Simulation summary

When the recoil ejection of CuCl from the surface of (110) surface of copper, initially bare, with 8.4 chlorine atoms added per square nanometer (whole CuCl group kicked away from the surface along its normal, ligands shared with neighbours included, 7 Cu-Cu, 1 Cu-Cl and 2 Cl-Cu surface bonds, Cu 1.82 Å below the topmost atom, 0.72 nm² slab cell at 0 K, single trajectory, 5.587 eV recoil) is calculated with r²SCAN molecular dynamics, the height gain of the CuCl after 141.97 fs is 3.55 Å, the height gain of the CuCl after 167.93 fs is 4.00 Å, the height gain of the CuCl after 203.66 fs is 4.53 Å and the height gain of the CuCl after 243.84 fs is 5.04 Å.